Simulation summary

When ZnCPN (Fdd2, orthorhombic) is calculated with PET-OMAD-S (machine-learned potential) (remark: doubtful: the cell and its end members may not have kept one structure), the excess enthalpy over a mechanical mixture of I-42d ZnCN2 and I-42d ZnCP2 is 17.31 meV per atom.